| Formula | Symmetry | System | expt. | Method | Result |
|---|---|---|---|---|---|
| BeBrCl | Ima2 | -1% uniaxial strain along [001] | - | r2SCAN+D3(BJ) | cell length a 5.362 Å; unit-cell parameter b 5.438 Å; c-axis lattice parameter 9.933 Å; crystallographic density Dx 2.852 g/cm³; average nearest-neighbor distance 2.080 Å; distance from chlorine to the closest atom in its first coordination shell 2.025 Å |
| MoReS4 | Cm | -1.2% uniaxial strain along [010] | - | PBE+D3(BJ) | cell length a 12.21 Å; unit-cell parameter b 3.081 Å; c-axis lattice parameter 5.475 Å; crystallographic density Dx 6.697 g/cm³; average nearest-neighbor distance 2.386 Å; distance from sulfur to the closest atom in its first coordination shell 2.372 Å |
| YScAlN3 | Imm2 | - | - | DFT-PBEsol | cell length a 3.142 Å; unit-cell parameter b 4.629 Å; c-axis lattice parameter 9.438 Å; crystallographic density Dx 4.909 g/cm³; average nearest-neighbor distance 2.153 Å; distance from nitrogen to the closest atom in its first coordination shell 2.079 Å |
| Pb3HfNb2O9 | Cmmm | -1% biaxial strain in the (001) plane | - | DFT (r2SCAN) | cell length a 5.721 Å; unit-cell parameter b 17.11 Å; c-axis lattice parameter 4.106 Å; crystallographic density Dx 9.337 g/cm³; average nearest-neighbor distance 2.181 Å; distance from niobium to the closest atom in its first coordination shell 1.990 Å |
| Pb2NbSnO6 | P4/mmm | - | - | DFT-PBEsol | cell length a 4.077 Å; c-axis lattice parameter 8.145 Å; crystallographic density Dx 8.857 g/cm³; average nearest-neighbor distance 2.182 Å |
| cubic SrF2 | Fm-3m | - | a = 5.8 Å (300 K), density 4.21 g/cm³ | DFT-PBEsol | cell length a 5.768 Å; crystallographic density Dx 4.349 g/cm³; average nearest-neighbor distance 2.497 Å |
| BaSrZrHfO6 | Pmmm | at 2.5 GPa | - | DFT-PBEsol | cell length a 4.122 Å; unit-cell parameter b 5.832 Å; c-axis lattice parameter 5.835 Å; crystallographic density Dx 6.992 g/cm³; average nearest-neighbor distance 2.226 Å; distance from strontium to the closest atom in its first coordination shell 2.897 Å |
| CdZnSe2 | P3m1 | -3% uniaxial strain along [1-100] | - | DFT-PBEsol | cell length a 4.051 Å; c-axis lattice parameter 6.874 Å; crystallographic density Dx 5.583 g/cm³; average nearest-neighbor distance 2.483 Å; distance from cadmium to the closest atom in its first coordination shell 2.593 Å; d_max from Cd to its first coordination shell 2.622 Å |
| In2Ga3AlP6 | Cm | +1.6% biaxial strain in the (100) plane | - | DFT-PBEsol | cell length a 20.29 Å; unit-cell parameter b 4.001 Å; c-axis lattice parameter 6.597 Å; crystallographic density Dx 4.043 g/cm³; average nearest-neighbor distance 2.398 Å; distance from phosphorus to the closest atom in its first coordination shell 2.329 Å |
| CuBiS2 | P3m1 | at 4 GPa | CuBiS2 (emplectite, Pnma) at ambient pressure: density 6.38 g/cm³ (298 K) | DFT-PBEsol | cell length a 3.705 Å; c-axis lattice parameter 7.134 Å; crystallographic density Dx 6.593 g/cm³; average nearest-neighbor distance 2.334 Å; distance from bismuth to the closest atom in its first coordination shell 2.733 Å; d_max from Bi to its first coordination shell 2.744 Å |
| MoWS4 | C2/m | +1% biaxial strain in the (100) plane | - | PBE+D3(BJ) | cell length a 24.74 Å; unit-cell parameter b 3.183 Å; c-axis lattice parameter 5.514 Å; crystallographic density Dx 6.403 g/cm³; average nearest-neighbor distance 2.408 Å; distance from sulfur to the closest atom in its first coordination shell 2.405 Å |
| HfSSe | P2/m | +1.5% biaxial strain in the (100) plane | - | PBE+D3(BJ) | cell length a 5.921 Å; unit-cell parameter b 3.712 Å; c-axis lattice parameter 6.415 Å; crystallographic density Dx 6.821 g/cm³; average nearest-neighbor distance 2.591 Å; distance from selenium to the closest atom in its first coordination shell 2.671 Å |
| 10H-ZnS | P63mc | +0.5% biaxial strain in the (0001) plane | unstrained ZnS (hexagonal, P63mc): density 4.09 g/cm³; unstrained ZnS (wurtzite 10H, P63mc): a = 3.824, c = 31.2 Å | DFT-PBEsol | cell length a 3.806 Å; c-axis lattice parameter 30.86 Å; crystallographic density Dx 4.178 g/cm³; average nearest-neighbor distance 2.323 Å; distance from zinc to the closest atom in its first coordination shell 2.321 Å; d_max from Zn to its first coordination shell 2.328 Å |
| CrPt2CoO4 | P-1 | +1.6% biaxial strain in the (010) plane | - | DFT-PBEsol | cell length a 2.874 Å; unit-cell parameter b 4.827 Å; c-axis lattice parameter 6.331 Å; crystallographic density Dx 11.09 g/cm³; average nearest-neighbor distance 1.945 Å; distance from cobalt to the closest atom in its first coordination shell 1.918 Å |
| ScGaAlN3 | P3m1 | - | - | DFT-PBE | cell length a 3.051 Å; c-axis lattice parameter 7.392 Å; crystallographic density Dx 5.120 g/cm³; average nearest-neighbor distance 2.125 Å; distance from scandium to the closest atom in its first coordination shell 2.203 Å; d_max from Sc to its first coordination shell 2.207 Å |
| Fe2CoCu | Pmmm | - | - | DFT-PBEsol | cell length a 2.484 Å; unit-cell parameter b 3.559 Å; c-axis lattice parameter 4.958 Å; crystallographic density Dx 8.872 g/cm³; average nearest-neighbor distance 2.438 Å |